First-principles data

Calculations on Au1 Bi2 La1 Zn1 (space group P3m1, no. 156) with hybrid DFT (HSE06) yield a calculated energy band gap of 0.00 eV.
Calculations on C1 Ga1 Hf3 (space group Pm-3m, no. 221) with DFT-PBEsol yield a mean atomic volume of 17.0 Å^3/atom.
Calculations on Al3AsS3 (space group Cm) with DFT-PBEsol yield a formation energy of -0.85 eV atom⁻¹.
With MS2, we obtain for Ba2 Bi1 N4 V1 (space group P4mm, no. 99) a mean density of states in a window of roughly ±0.2 eV centred on EF of 0.163 states/eV per atom.
With DFT (r2SCAN), we obtain for As1 Cu1 Se4 (space group C2/m, no. 12) (applied [100]–[010] shear of +5.4%) a mean density of states in a window of roughly ±0.2 eV centred on EF of 0.502 states/eV per atom.
Calculations on ordered AlAs₀.₇₅Sb₀.₂₅ (space group R3m, no. 160) (+1% [0001] uniaxial strain) with hybrid DFT (HSE06) yield a calculated Eg (direct) of 1.441 eV, a hole effective mass mh* harmonically averaged over directions of 0.270 m₀, an E_strained − E_unstrained of 0.946 meV atom⁻¹ and a σ_uniaxial (tensile > 0) of 1.265 GPa.
Calculations on Ba1 Cu2 P2 Sn1 (space group P-3m1, no. 164) with OFR2 yield a mean atomic volume of 20.4 Å^3/atom.
Calculations on Ga1 In5 Sb6 (space group C222, no. 21) ((010) biaxial strain, ε = +2%) with rMS-RPBEl yield an E_strained − E_unstrained of 4.881 meV atom⁻¹ and an average in-plane normal stress (+ tensile, − compressive) of 1.184 GPa.